formula, symmetry, case, method, thermopower at 600 K for a doping level of 1e+19 cm⁻³ [uV/K], thermopower at 600 K for a doping level of 1e+20 cm⁻³ [uV/K]
zinc oxide (ZnO), P6₃mc, conduction-band electrons, HSE06 + SOC, -215, -70